## rutile GeO2, Ge vacancy, charge 0, spin 1, about Cs symmetry, nucleus: Ge with 6 O at 1.73 to 2.17 Å, 2.96 Å from the atom with the most spin
DFT-HSE06 results
remark: a lower, rearranged state exists; the state is in doubt; the ground state is unsure; the isotropic part lacks core polarization
isotropic ⁷³Ge hyperfine coupling a: 5.99 MHz
axial ⁷³Ge hyperfine coupling b (A∥ = a + 2b): -0.40 MHz

## Si, Ge-vacancy pair (Ge_Si–V_Si), charge -1, spin 3/2, about C3v symmetry, nucleus: Ge with 3 Si at 2.44 Å, part of the defect, 3.43 Å from the atom with the most spin
r²SCAN on HSE06 geometries results
remark: the ground state is unsure; the isotropic part lacks core polarization
isotropic ⁷³Ge hyperfine coupling a: -91.6 MHz
axial ⁷³Ge hyperfine coupling b (A∥ = a + 2b): -3.72 MHz

## zinc-blende SiGe (F-43m), vacancy of Ge, an ordered alloy, charge -2, spin 1, about D2d symmetry, nucleus: Ge with 4 Si at 2.40 to 2.41 Å, 6.26 Å from the atom with the most spin, mean of 8 alike
PBEsol on HSE06 geometries results
remark: a lower, rearranged state exists; the state is in doubt; the isotropic part lacks core polarization
isotropic ⁷³Ge hyperfine coupling a: -1.10 MHz
axial ⁷³Ge hyperfine coupling b (A∥ = a + 2b): -0.19 MHz

## Ge, B-vacancy pair (B_Ge–V_Ge), at the measured lattice, charge 0, spin 1/2, about Cs symmetry, nucleus: Ge with 4 Ge at 2.45 to 2.46 Å, 4.09 Å from the atom with the most spin
PBEsol on HSE06 geometries results
remark: sensitive to the k-mesh; rough, as it's sensitive to the k-mesh; the isotropic part lacks core polarization
isotropic ⁷³Ge hyperfine coupling a: -13.7 MHz
axial ⁷³Ge hyperfine coupling b (A∥ = a + 2b): -1.65 MHz